With PBE0-D3(BJ)//ωB97X-D3(BJ) (ωB97X-V for some structures), we obtain for the gas-phase reaction MoOF4 + B(OH)(OSiH3)2 → Mo(OB(OSiH3)2)(OH)F4 (second reactant: a molecular model of boron's hydroxyl; surface modeled: silica) (remark: not checked against measurements) an activation enthalpy at 298 K (from separated reactants, singlet path) of 102.7 kJ/mol. Calculations on the gas-phase oxidative addition IrCp(CO) + H2 → IrH2Cp(CO) with CCSD(T)//ωB97X-D3(BJ) (remark: the same calculation in ωB97M-V missed its lab check on activation energies; strong spin-orbit coupling is left out; its basis overbinds saddles with such heavy atoms, so the barrier is probably too low) yield an activation enthalpy at 298 K (from separated reactants, triplet path) of 49.8 kJ/mol.